{"compound": "triclinic Si₂GeN₄", "space_group": "P1, no. 1", "system": "+1% uniaxial strain along [010], other dimensions held", "method": "GGA-PBEsol", "lowest zone-center optical phonon frequency (negative if imaginary) [cm^-1]": 144.4, "average ε∞": 4.619, "directionally averaged long-wavelength refractive index": 2.149}
{"compound": "orthorhombic Ba₁₀InAl₁₀Pb", "space_group": "Pmm2, no. 25", "method": "MACE-MPA-0 (machine-learned potential)", "lowest zone-center optical phonon frequency (negative if imaginary) [cm^-1]": 26.63}